Computed values

At the r2SCAN+rVV10//rev-vdW-DF2 level, cyclo[C(CCH)CCHCHCHCH]* fragmentation to cyclo[C(C)CCHCHCHCH]* + CH* on the (110) surface of molybdenum (remark: not checked against measurements) shows a reaction energy at infinite separation of the adsorbed species of -0.11 eV. At the RPBE//r2SCAN+rVV10 level, the reaction Si2H5* → SiH* + SiH4(g) (elimination from an adsorbed fragment; the group's SiH3 leaves with one of its own H atoms) at the two atoms of one dimer (Si-Si2H5 and Si-H) on otherwise H-terminated Si(001)-(2×1) (2.36 nm² cell) (remark: not checked against measurements) shows a reaction energy to the separated products of 1.77 eV, a pre-desorption reaction energy (to adsorbed products) of 1.98 eV and an energy cost of desorbing the gaseous product from the surface of -0.21 eV. At the r2SCAN+rVV10//rev-vdW-DF2 level, the reaction of Ni(tmeda)Cl2* with AlH3* to form Ni(tmeda)Cl* and AlH3Cl* on Al/Ni-terminated NiAl(110) (tmeda: tetramethylethylenediamine) (remark: this method puts whole depositions too far uphill) shows a reaction energy at infinite separation of the adsorbed species of -1.33 eV. According to optB88-vdW//r2SCAN+rVV10, the reaction N-H* + HfCp(NMe2)3 → N-Hf(C5H5)(NMe2)2* + HNMe2 (HfCp(NMe2)3 = (cyclopentadienyl)tris(dimethylamido)hafnium) at a full inhibitor layer of butylamine (bound by BuNH2 → C4H11N*; 1.7 per nm²) on amorphous Si3N4 with 4.3 NH2 and 4.3 NH per nm² (1.16 nm² cell) (remark: not checked against measurements; its edge-sharing tetrahedra may be unusually reactive; one patch of a glass that a learned potential made; the separated products may be too high; the slab has a lower form) has a ΔE_r for non-interacting reactants going to non-interacting products of -0.79 eV. At the r2SCAN+rVV10//rev-vdW-DF2 level, the dissociation of adsorbed SiI2N(C(CH3)(NCH(CH3)2))(CH(CH3)2) into adsorbed iPr-amd and adsorbed SiI2 on Ni/Si-terminated NiSi(111) (iPr-amd: N,N'-diisopropylacetamidinate) (remark: not checked against measurements; the surface itself rearranges; a bond is so stretched that an adsorbate may be little more than its pieces) shows a reaction energy at infinite separation of the adsorbed species of -1.02 eV. According to optB88-vdW//r2SCAN+rVV10, the reaction RuO4 → RuO3* + O* at a full inhibitor layer of trichloro(propyl)silane (bound by Si(nPr)Cl3 → SiC3H7Cl2* + Cl*; 2.0 per nm²) on pristine Cu(111) (1.48 nm² cell) (remark: not checked against measurements; the inhibitors move aside, over an unknown barrier) has an energy change of reaction from isolated reactants to adsorbed products of -3.29 eV. At the RPBE//r2SCAN+rVV10 level, the etch step *CoI + *I → CoI2(g) (the Co is an adatom, and takes I from the terrace) on Co(0001) with 4.8 I per nm² on its terrace (0.84 nm² cell) (remark: not checked against measurements; another form of the site takes a further ligand with no barrier; other bonds change too) shows an energy change of the surface reaction up to the adsorbed products, without desorption of -0.33 eV. At the rev-vdW-DF2//r2SCAN+rVV10 level, the reaction Si-H* + BuSH → Si-SBu* + H2 (BuSH = butanethiol) on 4H-SiC(0001) slab with every top-layer silicon atom terminated by one hydrogen atom (0.98 nm² cell) (remark: not checked against measurements; on the hexagonally stacked one of this polytype's two terraces) shows an energy change of reaction from isolated reactants to adsorbed products of -0.54 eV, a ΔE_r for non-interacting reactants going to non-interacting products of -0.49 eV and a reaction energy for desorption of the gaseous product of 0.05 eV. According to RPBE//rev-vdW-DF2, detachment of the CCHCHCHCH ring from Ni(cyclo[CCHCHCHCH])(CH2CHCH2)* on Ni(111), with the ring and Ni(CH2CHCH2) both remaining adsorbed (remark: this method puts whole depositions too far uphill) has a reaction energy at infinite separation of the adsorbed species of 0.62 eV. At the optB88-vdW//r2SCAN+rVV10 level, the reaction Ru(tmm)(CO)3 → Ru(tmm)(CO)2* + CO (Ru(tmm)(CO)3 = tricarbonyl(trimethylenemethane)ruthenium) at a full inhibitor layer of butanethiol (bound by BuSH + OH* → C4H9S* + H2O; 3.0 per nm²) on hydroxylated monoclinic ZrO2(-111), with 4.5 bridging OH per nm² (1.33 nm² cell) (remark: not checked against measurements; a spectator ligand has slipped on or left its metal; the separated products may be too high) shows a ΔE_r for non-interacting reactants going to non-interacting products of 1.23 eV. According to RPBE//r2SCAN+rVV10, the reaction PH3(g) → PH2* + H* (dissociative adsorption; PH2 goes to the Ge atom and H to the P atom) at the two atoms of one dimer (bare Ge and bare P) on clean Ge(001)-2×1 (2.56 nm² cell) (remark: not checked against measurements) has a reaction energy relative to the separated reactants of -0.79 eV. According to optB88-vdW//rev-vdW-DF2, the reaction CpH* → (Cp)* + H* on Si-terminated tetragonal MoSi2(112) (remark: not checked against measurements; the surface itself rearranges) has a reaction energy at infinite separation of the adsorbed species of 0.24 eV. At the RPBE//rev-vdW-DF2 level, the reaction acac* → CH3C(O)CHC(CH2)O* + H* on Ru(0001) (acac: acetylacetonate) (remark: not checked against measurements) shows a reaction energy at infinite separation of the adsorbed species of -0.41 eV. According to ωB97M-V//r2SCAN+rVV10, the reaction O-H* + (O)2AlEt* → (O)3Al* + C2H6 (later ligand exchange; following O-H* + AlEt3 → O-AlEt2* + C2H6 and then O-H* + O-AlEt2* → (O)2AlEt* + C2H6; the grafted Al is bonded to two O of the surface) on amorphous SiO2 with 4.1×10¹⁴ OH/cm² (1.45 nm² cell) (remark: not checked against measurements; may be largely strain; one patch of a glass that a learned potential made) has a reaction energy to the separated products of 0.92 eV. According to optB88-vdW//rev-vdW-DF2, the bond scission of adsorbed CH3C(CH)CH3 that gives CH3C(C)CH3* and H* on rhodium (111) (remark: not checked against measurements) has a reaction energy at infinite separation of the adsorbed species of -0.48 eV. At the optB88-vdW//rev-vdW-DF2 level, *AlFI3 → *AlI3 + *F on Al3Ta(110) (Al-terminated) (remark: this method puts whole depositions too far uphill; an adsorbate has partly split) shows a reaction energy at infinite separation of the adsorbed species of -0.40 eV.